Computed values

crystal & case & theory & remark & distance between the attacked La and the leaving O [angstrom] & distance from the molecule-derived attacking H to the attacked La site [angstrom] & d(H_attacking–H_transferred) [angstrom] & O···H distance (leaving atom to transferred atom) [angstrom] \\
\hline
a-LaAlO₃ & reaction La-O + H2 → La-H + H-O of one molecule with one La-O bond, lanthanum–oxygen bond of 2.5 Å taken as representative, attacked lanthanum with 8 O neighbours, leaving oxygen bonded to 1 Al and 3 La at 92°, 98° and 104° to the bond, with the molecule nearby before it reacts & r2SCAN+rVV10 & a learned potential made the glass; other bonds change too & 2.49 & 3.44 & 0.75 & 2.41 \\